First-principles data

Crystal  Symmetry  System  Functional  Remark  out-of-plane strain normal to (001) [%]
scheelite thorium orthogermanate  -  +0.75% biaxial strain parallel to (001)  r²SCAN  -  -0.761
tetragonal BaSnNb2O6 (barium tin niobium oxide)  P4/mmm, tetragonal  -2% biaxial strain parallel to (001)  GGA-PBEsol  -  1.256
ZnIn2Te4  I-4  -1.6% biaxial strain in the (001) plane  GGA-PBE  -  1.470
LuPrSn6  P4/mmm  +0.8% biaxial strain in the (001) plane  GGA-PBE  -  -1.029
tetragonal HfZrO4 (hafnium zirconate)  P-4m2, tetragonal  +2% biaxial strain parallel to (001)  GGA-PBEsol  -  -0.756
tetragonal W2TiGeSi5  I4mm, tetragonal  +1% biaxial strain parallel to (001)  GGA-PBEsol  -  -0.440
SrRuO3  I4/mcm  -1.6% biaxial strain in the (001) plane  GGA-PBE  -  1.399
tetragonal Fe-Co-Ni compound Fe3CoNi2  P4/mmm, tetragonal  +2% biaxial strain parallel to (001)  GGA-PBE  -  -2.555
tetragonal La2CrO6 (lanthanum chromium oxide)  I-42m, tetragonal  -1% biaxial strain parallel to (001)  GGA-PBE  -  1.071
tetragonal In2SbBi  P4mm, tetragonal  +1.5% biaxial strain parallel to (001)  PBE+D3(BJ)  -  -2.235
Ca2CuO2Cl2  I4/mmm  +1.2% biaxial strain in the (001) plane  GGA-PBEsol  -  -1.433
NaLuO2  I41/amd  +0.75% biaxial strain in the (001) plane  GGA-PBE  -  -0.722
tetragonal LiCuIn2Te4 (lithium copper indium telluride)  I-4, tetragonal  +3% biaxial strain parallel to (001)  GGA-PBEsol  -  -3.576
CuAu-ordered InGaSb2  -  -1% biaxial strain parallel to (001)  GGA-PBEsol  -  1.007
tetragonal InAlSb2 (indium aluminum antimonide)  P-4m2, tetragonal  -2.25% biaxial strain parallel to (001)  GGA-PBEsol  -  2.378
tetragonal Rb3TiF7 (rubidium titanium fluoride)  P4/mbm, tetragonal  -0.5% biaxial strain parallel to (001)  GGA-PBE  -  0.400
T′-phase praseodymium cuprate  -  -0.5% biaxial strain parallel to (001)  GGA-PBE  -  0.274
tetragonal BaCoFeAs2 (barium cobalt iron arsenide)  I-4m2, tetragonal  +1% biaxial strain parallel to (001)  GGA-PBEsol  -  -1.139
tetragonal Ba2RuSnO6 (barium ruthenium tin oxide)  P4/mmm, tetragonal  -1% biaxial strain parallel to (001)  GGA-PBEsol  -  0.642
tetragonal Ni-Ag-Au-Sn compound Ni4AgAuSn2  P4/mmm, tetragonal  +1.5% biaxial strain parallel to (001)  GGA-PBE  -  -2.585
tetragonal In5Ga3N8 (indium gallium nitride)  P-4, tetragonal  -0.5% biaxial strain parallel to (001)  GGA-PBE  -  0.605
L10 AuCu  P4/mmm  +0.5% biaxial strain in the (001) plane  GGA-PBEsol  -  -0.733
tetragonal Mo-Al compound MoAl2  I41/amd, tetragonal  +1% biaxial strain parallel to (001)  GGA-PBE  -  -1.187
stannite-type copper zinc tin selenide  -  -0.8% biaxial strain parallel to (001)  GGA-PBEsol  -  1.023
tetragonal yttrium oxide chloride  P4/nmm, tetragonal  +1.5% biaxial strain parallel to (001)  GGA-PBEsol  -  -1.899
tetragonal Sc5In2N7 (scandium indium nitride)  I4/mmm, tetragonal  -0.75% biaxial strain parallel to (001)  GGA-PBEsol  -  0.526
KLaSn2O6  P4/mmm  +3% biaxial strain in the (001) plane  r²SCAN  -  -1.621
tetragonal Fe2SSe  P4/nmm, tetragonal  +1.5% biaxial strain parallel to (001)  rev-vdW-DF2  doubtful  -1.627
BaPt2S3  P41212  +0.8% biaxial strain in the (001) plane  GGA-PBE  -  -0.666
tetragonal RbBa4Sb3O  I4/mcm, tetragonal  -2% biaxial strain parallel to (001)  GGA-PBE  -  1.242
HfO2  P42/nmc  -3% biaxial strain in the (001) plane  GGA-PBEsol  -  1.537
tetragonal Ca2Cu6P5 (calcium copper phosphide)  I4/mmm, tetragonal  -1% biaxial strain parallel to (001)  GGA-PBE  doubtful  0.917